First-principles data

Within r²SCAN+rVV10//rev-vdW-DF2, the reaction Ru(C2H5)Cp(CO)2* → Ru(C2H4)Cp(CO)2* + H* on Ru(10-15) precovered with 4.1 C2H5 per nm² (1.69 nm² cell) (remark: the same calculation in rev-vdW-DF2 missed its lab check on clean surfaces' barriers) is found to have a forward barrier Ea,fwd, referenced to the adsorbed reactant of 1.13 eV.

the elementary step Hf(NH3)Br2* → Hf(NH3)Br* + Br* at the Hf/N-terminated (100) surface of HfN was studied in r²SCAN+rVV10//rev-vdW-DF2 (remark: the same calculation in rev-vdW-DF2 missed its lab check), where its forward barrier Ea,fwd, referenced to the adsorbed reactant equals 0.71 eV.

SiBr2I* → SiBr2* + I* on the Si-terminated Mo5Si3(110) surface was studied in rev-vdW-DF2 (remark: this method missed its lab check; further bonds break past the saddle), where its forward barrier Ea,fwd, referenced to the adsorbed reactant equals 0.14 eV.

Within r²SCAN+rVV10//rev-vdW-DF2, the reaction Ir(hfac)(CO)2* → Ir(hfac)(CO)* + CO* on Ir(211) precovered with 2.2 Si per nm² (1.82 nm² cell, hfac: hexafluoroacetylacetonate) (remark: the same calculation in rev-vdW-DF2 missed its lab check on clean surfaces' barriers; the top lies below the separated reactants or products) is found to have a forward barrier Ea,fwd, referenced to the adsorbed reactant of -0.07 eV and a transition-state energy referenced to the vapour-phase reactant of -4.24 eV.

the reaction Rh(MeCp)(chd)* → Rh(cyclo[CH2CHCHCHCHCH])(MeCp)* + H* on Rh(211) precovered with 7.9 O per nm² (1.78 nm² cell, chd: 1,3-cyclohexadiene) was studied in r²SCAN+rVV10//rev-vdW-DF2 (remark: the same calculation in rev-vdW-DF2 missed its lab check on clean surfaces' barriers; the layer rearranges into a higher form than its reference, and a lower one may exist; an adsorbate's ring lies on the surface, and has nearly left its metal; the surface itself rearranges; the slab's lower magnetic state isn't used), where its forward barrier Ea,fwd, referenced to the adsorbed reactant equals 0.62 eV.

Within r²SCAN+rVV10//rev-vdW-DF2, bond scission in adsorbed PF3 yielding PF2* + F* on the Ni/Si termination of NiSi(010) (Miller indices for b < a < c) (remark: the same calculation in rev-vdW-DF2 missed its lab check) is found to have a forward barrier Ea,fwd, referenced to the adsorbed reactant of 0.51 eV and a transition-state energy referenced to the vapour-phase reactant of -0.82 eV.

Within r²SCAN+rVV10//rev-vdW-DF2, the reaction CH2C* → CHC* + H* on Al-terminated Ni2Al3(10-11) (remark: the same calculation in rev-vdW-DF2 missed its lab check) is found to have a forward barrier Ea,fwd, referenced to the adsorbed reactant of 1.64 eV.

Within r²SCAN+rVV10//rev-vdW-DF2, the reaction (Cp)* → CHCHCHCHCH* on Al-terminated NiAl(100) (remark: the same calculation in rev-vdW-DF2 missed its lab check) is found to have a forward barrier Ea,fwd, referenced to the adsorbed reactant of 1.66 eV.

Within optB88-vdW//rev-vdW-DF2, the elementary step c-(CH2CHCHCHCHCH)* → C6H6* + H* over Pt(111) (remark: the same calculation in rev-vdW-DF2 missed its lab check) is found to have a forward barrier Ea,fwd, referenced to the adsorbed reactant of 0.81 eV.

Within RPBE//rev-vdW-DF2, adsorbed AlCl3I → adsorbed AlCl2I + adsorbed Cl on η2-CuAl(001) with Al/Cu termination, lattice axes labelled so that b < c < a (remark: the top lies below the separated reactants or products) is found to have a forward barrier Ea,fwd, referenced to the adsorbed reactant of -0.01 eV.

the reaction CCCHCCF* → CCCHCC* + F* on Al/Cu-terminated θ-CuAl2(101) was studied in optB88-vdW//rev-vdW-DF2 (remark: the same calculation in rev-vdW-DF2 missed its lab check), where its forward barrier Ea,fwd, referenced to the adsorbed reactant equals 0.41 eV.

the CHC(C)NCCHN* fragmentation step giving CHC(C)N* + CCHN* on a CoSi2(110) slab with an Co/Si mixed termination was studied in rev-vdW-DF2 (remark: this method missed its lab check), where its forward barrier Ea,fwd, referenced to the adsorbed reactant equals 0.82 eV.

the reaction TiCpCl3* → Ti(cyclo[CCHCHCHCH])Cl3* + H* on Al-terminated γ-TiAl(110) precovered with 5.8 C2H5 per nm² (1.37 nm² cell) was studied in r²SCAN+rVV10//rev-vdW-DF2 (remark: the same calculation in rev-vdW-DF2 missed its lab check on clean surfaces' barriers; the surface itself rearranges; may include a further rebuilding of the surface; the slab's lower magnetic state isn't used), where its forward barrier Ea,fwd, referenced to the adsorbed reactant equals 2.79 eV and its transition-state energy referenced to the vapour-phase reactant equals 2.19 eV.

Within r²SCAN+rVV10//rev-vdW-DF2, the reaction SiCl4* → SiCl3* + Cl* on Si-terminated PtSi(011) (axes b < a < c) precovered with 3.8 CH3 per nm² (slab area 1.58 × 10⁻¹⁴ cm² per cell) (remark: the same calculation in rev-vdW-DF2 missed its lab check on clean surfaces' barriers; the saddle is mainly another motion than the bond's breaking) is found to have a forward barrier Ea,fwd, referenced to the adsorbed reactant of 0.46 eV and a transition-state energy referenced to the vapour-phase reactant of -0.02 eV.

Within r²SCAN+rVV10//rev-vdW-DF2, the reaction (MeCp)* → cyclo[C(CH2)CHCHCHCH]* + H* on Al-terminated D023-ZrAl3(110) (remark: the same calculation in rev-vdW-DF2 missed its lab check) is found to have a forward barrier Ea,fwd, referenced to the adsorbed reactant of 1.39 eV.

the reaction Sc(Me-amd)Cp2* → ScCp2* + Me-amd* on Sc/Si-terminated ScSi(010) (axes c < a < b) (Me-amd: N,N'-dimethylacetamidinate) was studied in rev-vdW-DF2 (remark: this method missed its lab check; an adsorbate's ring lies on the surface, and has nearly left its metal), where its forward barrier Ea,fwd, referenced to the adsorbed reactant equals 0.87 eV.

Within rev-vdW-DF2, the reaction H2* → 2 H* on Ru/Si-terminated CsCl-type RuSi(110) precovered with 6.2 P per nm² (slab area 0.97 × 10⁻¹⁴ cm² per cell) (remark: this method missed its lab check on clean surfaces' barriers) is found to have a forward barrier Ea,fwd, referenced to the adsorbed reactant of 0.71 eV, a reverse barrier referenced to the products adsorbed separately of 0.75 eV and a transition-state energy referenced to the vapour-phase reactant of 0.62 eV.

SiH2Cl2* dissociation to SiHCl2* and H* on the Co/Si-terminated CoSi(100) surface with 13.7 preadsorbed Si atoms per nm² (slab area 1.17 × 10⁻¹⁴ cm² per cell) was studied in optB88-vdW//rev-vdW-DF2 (remark: the same calculation in rev-vdW-DF2 missed its lab check on clean surfaces' barriers), where its forward barrier Ea,fwd, referenced to the adsorbed reactant equals 0.53 eV, its reverse barrier referenced to the products adsorbed separately equals 1.53 eV and its transition-state energy referenced to the vapour-phase reactant equals 0.02 eV.

Within optB88-vdW//rev-vdW-DF2, the reaction MoH2Cp2* → MoHCp2* + H* on Mo(110) precovered with 1.1 (Cp) per nm² (slab area 1.75 × 10⁻¹⁴ cm² per cell) (remark: the same calculation in rev-vdW-DF2 missed its lab check on clean surfaces' barriers; an adsorbate's ring lies on the surface, and has nearly left its metal; it may split as it lands) is found to have a forward barrier Ea,fwd, referenced to the adsorbed reactant of 0.14 eV.

Within rev-vdW-DF2, the elementary step SiH2N(CH3)2* → N(CH3)2* + SiH2* over Mo/Si-terminated MoSi2(110) (tetragonal phase) (remark: this method missed its lab check) is found to have a forward barrier Ea,fwd, referenced to the adsorbed reactant of 0.58 eV.

the surface reaction MoO2* → MoO* + O* over Si-terminated Mo3Si(110) with a preadsorbed O density of 11.8 per nm² (slab area 1.35 × 10⁻¹⁴ cm² per cell) was studied in RPBE//rev-vdW-DF2 (remark: the surface itself rearranges; the layer rearranges into a higher form than its reference, and a lower one may exist; the layer has a lower arrangement that the search missed), where its forward barrier Ea,fwd, referenced to the adsorbed reactant equals 1.52 eV.

Within RPBE//rev-vdW-DF2, the reaction Ti(CH3CH(CH3)O)4* → Ti(CH3CH(CH3)O)3(CH3C(CH3)O)* + H* on Si-terminated C54-TiSi2(111) precovered with 3.3 N(CH3)2 per nm² (slab area 1.82 × 10⁻¹⁴ cm² per cell) (remark: the reactant is unbound in this method, so this means little) is found to have a forward barrier Ea,fwd, referenced to the adsorbed reactant of 1.75 eV.